crystal & symmetry & functional & average bond length from Zn to its 14 closest atoms [angstrom] \\
\hline
Hf4Nb4ZnIn & Cmmm, #65 & PBEsol & 3.148 \\